At the PBEsol level, BaAu2SnSeO3 [No. 1] shows a m_e* of 0.53 m₀.

At the r²SCAN+rVV10 level, PbFe4As10O22 [No. 2] (+1% (001) biaxial strain) (remark: not the ground state; without LO-TO splitting) shows a highest-frequency Γ mode without LO–TO splitting of 804 cm⁻¹.

At the r2SCAN level, tetragonal zircon BiVO4 [I41/amd] (+2.4% biaxial strain in the (001) plane) shows a lattice parameter a of 7.485 Å, a lattice parameter c of 6.365 Å, a mass density of 6.034 g/cm^3, an average nearest-neighbor distance of 1.845 Å, a shortest Bi–neighbor distance in the first coordination shell of 2.457 Å and a maximum first-shell Bi–neighbour separation r_max of 2.487 Å. As measured, unstrained BiVO4 (dreyerite, I41/amd) has a density of 6.25 g/cm³ (X-ray). As measured, unstrained BiVO4 (dreyerite, zircon type, I41/amd) has a = 7.303 Å (single crystal, X-ray diffraction).

According to r2SCAN, RbTaP2O8 [No. 12] (remark: doubtful) has a directionally averaged hole effective mass (harmonic mean) of 3.584 m₀.

According to LAK, BaZrPd2Sb2 [No. 164] (remark: doubtful: it includes the strain energy of another functional's geometry) has an enthalpy of formation of -0.86 eV atom⁻¹.

At the r²SCAN+D3(BJ) level, BaCuSeF [No. 129] (in the unit cell of SrCuSeF) shows a directionally averaged hole effective mass (harmonic mean) of 0.683 m₀.

At the HSE06 level, Rb2GeClBr5 [No. 107] (+2.4% (001) biaxial strain) shows an average volume per atom of 34.1 A^3/atom.

At the r²SCAN+D3(BJ) level, CH6F6N3As [No. 166] (under 1.5 GPa pressure) shows an average volume per atom of 8.8 A^3/atom.

At the r2SCAN level, Sc4BiSe3 [No. 47] shows a maximum first-shell Bi–neighbour separation r_max of 2.934 Å.

According to LDA, CdSn2S3 [No. 139] (atomic ordering with I4mm symmetry) (remark: doubtful: it includes the strain energy of another functional's geometry) has a configurational energy (I4/mmm ordering taken as zero) of -0.038 meV/atom.

According to HSE06, Cu2ZnGaTe4 [Fmm2] has a DOS within ~0.4 eV of E_F of 0.373 states/eV per atom.

At the MACE-MPA-0 (machine-learned potential) level, KNaSe [No. 129] shows an enthalpy of formation of -1.12 eV atom⁻¹.